amorphous Si3N4 with 4.3 NH2 and 4.3 NH per nm², reaction N-[C4H8O]* + HfCp2Me2 → N-Hf(C5H5)2Me* + [C4H8O]Me* (HfCp2Me2 = bis(cyclopentadienyl)dimethylhafnium) at a full inhibitor layer of butanal (bound by butanal → C4H8O*; 0.9 per nm²), 1.16 nm² cell; optB88-vdW//r2SCAN+rVV10 (remark: not checked against measurements; a structure isn't fully relaxed; from a constrained structure, not a true saddle; its edge-sharing tetrahedra may be unusually reactive; one patch of a glass that a learned potential made; the slab has a lower form); ETS relative to the separated reactants 3.38 eV; activation energy from the adsorbed state 4.48 eV
non-crystalline SiO2 with 4.1 surface OH groups per square nanometer, reaction O-H* + WCl5 → O-WCl4* + HCl at a full inhibitor layer of acetic acid (bound by AcOH + OH* → C2H3O2* + H2O; 3.4 per nm²), 1.45 nm² supercell; rev-vdW-DF2//r2SCAN+rVV10 (remark: not checked against measurements; one patch of a glass that a learned potential made; the slab has a lower form); ETS relative to the separated reactants 1.53 eV; activation energy from the adsorbed state 2.61 eV; transition-state destabilization by the inhibitor (positive if raised), inhibited minus uninhibited surface at their respective best sites 1.88 eV; reaction energy to the adsorbed products, relative to the separated reactants 1.27 eV; reaction energy to the fully separated products, referenced to the separated reactants 0.02 eV
non-crystalline Al2O3 with 7.2 surface OH groups per square nanometer, reaction MoOF4 → MoOF3* + F* at a full inhibitor layer of acetylacetone (enol) (bound by Hacac + OH* → C5H7O2* + H2O; 3.6 per nm²), less one molecule per cell,, 1.11 nm² supercell; rev-vdW-DF2//r2SCAN+rVV10 (remark: not checked against measurements; from a constrained structure, not a true saddle; one patch of a glass that a learned potential made; the slab has a lower form; the true top may be higher); ETS relative to the separated reactants -0.68 eV; activation energy from the adsorbed state 0.30 eV; transition-state destabilization by the inhibitor (positive if raised), inhibited minus uninhibited surface at their respective best sites -0.24 eV
pristine W(110), reaction Mo(cht)(CO)3 → C10H7MoO3* + H* (by C-H scission; Mo(cht)(CO)3 = tricarbonyl(cycloheptatriene)molybdenum) at a full inhibitor layer of trimethoxy(propyl)silane (bound by Si(nPr)(OMe)3 → SiC5H13O2* + CH2O* + ½ H2; 2.0 per nm²), 1.48 nm² supercell; r2SCAN+rVV10 (remark: not checked against measurements; an unconfirmed saddle; the inhibitors move aside, over an unknown barrier); ETS relative to the separated reactants 1.39 eV; activation energy from the adsorbed state 2.27 eV; transition-state destabilization by the inhibitor (positive if raised), inhibited minus uninhibited surface at their respective best sites 7.50 eV
pristine Cu(111), reaction [C8H20NSi]* + HfCp(NMe2)3 → NMe2* + [C8H20NSi]Hf(C5H5)(NMe2)2* (HfCp(NMe2)3 = (cyclopentadienyl)tris(dimethylamido)hafnium) at a full inhibitor layer of butyl(dimethylamino)dimethylsilane (bound by SiMe2(nBu)(NMe2) → SiC8H20N* + ½ H2; 1.3 per nm²), 1.48 nm² supercell; r2SCAN+rVV10 (remark: not checked against measurements; a structure isn't fully relaxed; from a constrained structure, not a true saddle); ETS relative to the separated reactants 1.90 eV; activation energy from the adsorbed state 2.84 eV
pristine Ru(0001), reaction Hf(MeCp)2Me(OMe) → Hf(MeCp)2(OMe)* + Me* (Hf(MeCp)2Me(OMe) = methoxo(methyl)bis(methylcyclopentadienyl)hafnium) at a full inhibitor layer of butanethiol (bound by BuSH → C4H9S* + ½ H2; 5.7 per nm²), less one molecule per cell,, 1.57 nm² supercell; rev-vdW-DF2//r2SCAN+rVV10 (remark: not checked against measurements; from a constrained structure, not a true saddle); ETS relative to the separated reactants 2.07 eV; activation energy from the adsorbed state 2.75 eV; transition-state destabilization by the inhibitor (positive if raised), inhibited minus uninhibited surface at their respective best sites 3.27 eV
non-crystalline HfO2 with 6.7 surface OH groups per square nanometer, reaction [C2H5O]* + Hf(NMe2)4 → NMe2* + [C2H5O]Hf(NMe2)3 (Hf(NMe2)4 = tetrakis(dimethylamido)hafnium) at a full inhibitor layer of ethanol (bound by EtOH + OH* → C2H5O* + H2O; 5.9 per nm²), 1.19 nm² supercell; optB88-vdW//r2SCAN+rVV10 (remark: not checked against measurements; from a constrained structure, not a true saddle; one patch of a glass that a learned potential made); ETS relative to the separated reactants 1.44 eV; activation energy from the adsorbed state 2.53 eV
amorphous Si44N62H26 (a model of SiN:H at 20 at.% H concentration), reaction Si-N + NH3 → Si-NH2 + H-N of one molecule with one Si-N bond, lowest of all such bonds tested; rev-vdW-DF2 on r2SCAN+rVV10 geometries (remark: barely checked against measurements; the glass is a bond-switching model; probably about 0.2 eV too low, to judge by coupled cluster on molecules; includes a lasting rearrangement of the glass); ΔE‡ (relative to the separated gas molecule and glass) 0.32 eV
amorphous TiO2 with 4.1 OH per nm², reaction [C2H3O2]* + Ru(tmm)(CO)3 → [C2H3O2]Ru(tmm)(CO)2* + CO (Ru(tmm)(CO)3 = tricarbonyl(trimethylenemethane)ruthenium) at a full inhibitor layer of acetic acid (bound by AcOH + OH* → C2H3O2* + H2O; 4.1 per nm²), less one molecule per cell,, 1.46 nm² cell; ωB97M-V//r2SCAN+rVV10 (remark: not checked against measurements; an unconfirmed saddle; one patch of a glass that a learned potential made); ETS relative to the separated reactants 1.00 eV; activation energy from the adsorbed state 1.83 eV